CaPtSi3 (I4mm, no. 107), Sr substitutional on Ca (SrCa), 1 in every 5 substituted; r2SCAN; density of states within about 0.4 eV of the Fermi level: 0.270 states/eV per atom
hexagonal ReB2 (P63/mmc), Al substituting for B, 1 in 16; PBEsol; density of states within about 0.4 eV of the Fermi level: 0.227 states/eV per atom